Computed values

At the HSE06 with spin–orbit coupling level, In0.1875Ga0.8125As0.1875Sb0.8125/Al0.6875Ga0.3125Sb on InAs(110) shows an electron barrier from the first layer into the second of 0.696 eV, a hole barrier from the first layer into the second of 0.210 eV, a calculated first layer's gap of 0.367 eV and a calculated second layer's gap of 1.273 eV.